Computed values

At the r2SCAN with HSE06 band edges level, crystalline NbC on amorphous ZrO2 with 2 O/nm² between them (remark: a learned potential made the glass; doubtful) shows a φ_Bp of 3.067 eV.